At the r²SCAN level, Ti8Ru5Ir in P1 shows a ΔE_mix vs. R-3 Ti4Ir3 and R-3 Ti4Ru3 of -23.63 meV per atom.